Computed values

sodium lanthanum titanate (NaLaTi₂O₆) [I4̄2m, tetragonal], +1.2% equibiaxial strain in (001) by SevenNet-0 (machine-learned potential) => V/N 12.0 Å3/atom
NaBi2 [Fd-3m] by DFT (PBEsol) => V/N 33.5 Å3/atom